DFT results

crystal  space group  theory  volume [Å³ per atom]
Mo3 S1 Se7 W1  #8  r2SCAN+D3(BJ)  20
Ga1 In1 N5 Sc3  #42  PET-OMat-S+D3(BJ) (machine-learned potential)  11